r2SCAN meta-GGA gives a silicon dopant on a carbon site (site 2 of 2) in Nb4WC2N3 in P3m1, trigonal (12.5% Si-doped) a cell parameter a of 2.988 Å, a unit cell dimension c of 14.54 Å, an average of the 6 shortest interatomic distances from the doping site of 2.381 Å and a per-atom volume change ΔV/V_0 of 2.442 %.
HSE06 hybrid DFT predicts that a cadmium dopant on a boron site (site 2 of 2) in beta-CaB4O7 (1 of 16 replaced) has a cell parameter a of 10.92 Å, a length of lattice vector b of 4.437 Å, a unit cell dimension c of 4.269 Å, an average of the 4 shortest interatomic distances from the doping site of 2.145 Å and a per-atom volume change ΔV/V_0 of 6.633 %.
HSE06 hybrid DFT gives LiCaGaF6 in P312, trigonal a cell parameter a of 5.096 Å, a unit cell dimension c of 4.912 Å, a density of 3.469 g cm⁻³, a nearest-neighbor distance averaged over all atoms of 1.953 Å and a shortest nearest-neighbor distance of 1.896 Å.
r2SCAN meta-GGA gives Sr2NiZn2P3 in P63/mmc, hexagonal a cell parameter a of 4.012 Å and a unit cell dimension c of 23.16 Å.
r2SCAN meta-GGA gives a zinc dopant on a gallium site in Sc4Rh2PtGa in R-3m, rhombohedral (1 of 4 replaced) a cell parameter a of 4.605 Å, a unit cell dimension c of 22.70 Å, an average of the 8 shortest interatomic distances from the doping site of 2.833 Å and a per-atom volume change ΔV/V_0 of -0.180 %.
r2SCAN meta-GGA gives ordered Cd0.25Hg0.75Se in Pmn21, orthorhombic a cell parameter a of 8.717 Å, a length of lattice vector b of 7.556 Å and a unit cell dimension c of 7.148 Å.
DFT (PBEsol) gives a tin dopant on an indium site (site 1 of 2) in a sheet of In2Te3 (1 of 14 replaced) a cell parameter a of 4.206 Å, a length of lattice vector b of 4.261 Å, a z_max − z_min of the atomic positions of 7.299 Å, an average of the 4 shortest interatomic distances from the doping site of 2.942 Å and a relative change in area per atom of -1.174 %.
r2SCAN meta-GGA gives InGaPAs in R3m, rhombohedral a cell parameter a of 4.087 Å and a unit cell dimension c of 80.51 Å.
r2SCAN meta-GGA predicts that As substituting for Fe in tetragonal Fe2B in I4/mcm (1 in 16) has a cell parameter a of 5.132 Å, a unit cell dimension c of 4.218 Å, an average of the 15 shortest interatomic distances from the doping site of 2.556 Å and a per-atom volume change ΔV/V_0 of 1.224 %.
r2SCAN meta-GGA gives InCu3O2 in Pccm, orthorhombic a cell parameter a of 4.279 Å, a length of lattice vector b of 7.298 Å and a unit cell dimension c of 5.862 Å.
r2SCAN meta-GGA predicts that PdW31 in Fm-3m, cubic has a cell parameter a of 12.67 Å.
DFT (PBEsol) predicts that KNa2Au3P2 in R-3m, rhombohedral has a cell parameter a of 5.800 Å, a unit cell dimension c of 18.73 Å, a density of 6.738 g cm⁻³, a nearest-neighbor distance averaged over all atoms of 2.668 Å and an average bond length from Na to its 14 closest atoms of 3.367 Å.
rVV10 gives TlSnCl3 in R-3, rhombohedral a cell parameter a of 8.051 Å and a unit cell dimension c of 16.91 Å.
r2SCAN meta-GGA predicts that Sc6PtSe2 in P-62m has a cell parameter a of 7.514 Å, a unit cell dimension c of 3.718 Å, a density of 5.688 g cm⁻³, a nearest-neighbor distance averaged over all atoms of 2.805 Å and a shortest nearest-neighbor distance of 2.674 Å.
r2SCAN meta-GGA gives Ti3B2 in P4/mbm a cell parameter a of 6.034 Å and a unit cell dimension c of 3.225 Å.
r2SCAN meta-GGA gives a titanium dopant on a vanadium site (site 1 of 2) in V5MoSi2 in P-4m2, tetragonal (1 of 20 replaced) a cell parameter a of 4.719 Å, a unit cell dimension c of 4.735 Å, an average of the 14 shortest interatomic distances from the doping site of 2.766 Å and a per-atom volume change ΔV/V_0 of 0.798 %.
DFT (PBEsol) predicts that Na2PtC6N6 in P-31m, trigonal has a cell parameter a of 6.617 Å, a unit cell dimension c of 6.758 Å, a density of 2.573 g cm⁻³, a nearest-neighbor distance averaged over all atoms of 1.403 Å and an average bond length from Na to its 6 closest atoms of 2.524 Å.
r2SCAN meta-GGA predicts that AuBi in P63/mmc, hexagonal has a cell parameter a of 4.599 Å, a unit cell dimension c of 5.598 Å, a density of 13.15 g cm⁻³, a nearest-neighbor distance averaged over all atoms of 2.900 Å and an average bond length from Bi to its 6 closest atoms of 3.001 Å.
r2SCAN meta-GGA gives H substituting for O (next to 4 Ca) in Ca2Ta2O7 in Fd-3m (1 in 28) a cell parameter a of 10.46 Å, an average of the 4 shortest interatomic distances from the doping site of 2.367 Å and a per-atom volume change ΔV/V_0 of 0.128 %.
r2SCAN meta-GGA predicts that an arsenic dopant on an antimony site in Ti5CuSb3 in P63/mcm, hexagonal (1 of 12 replaced) has a cell parameter a of 8.110 Å, a unit cell dimension c of 5.460 Å, an average of the 9 shortest interatomic distances from the doping site of 2.758 Å and a per-atom volume change ΔV/V_0 of -1.129 %.
DFT (PBEsol) predicts that MnCoGa2 in P4/mmm, tetragonal has a cell parameter a of 2.752 Å and a unit cell dimension c of 6.385 Å.
r2SCAN meta-GGA predicts that a scandium dopant on a zirconium site in Zr3Au2Al in Fd-3m, cubic (1 of 12 replaced) has a cell parameter a of 12.36 Å, an average of the 14 shortest interatomic distances from the doping site of 3.196 Å and a per-atom volume change ΔV/V_0 of -0.076 %.
r2SCAN meta-GGA gives Ga substituting for In in Sc2InSe in R-3m (1 in 7) a cell parameter a of 3.710 Å, a unit cell dimension c of 22.33 Å, an average of the 6 shortest interatomic distances from the doping site of 2.872 Å and a per-atom volume change ΔV/V_0 of -0.976 %.
DFT (PBEsol) predicts that Ta2AlC MAX phase in P63/mmc, hexagonal has a cell parameter a of 3.067 Å and a unit cell dimension c of 13.85 Å. In experiments on Ta2AlC (P63/mmc), a = 3.07, c = 13.8 Å (MAX phase).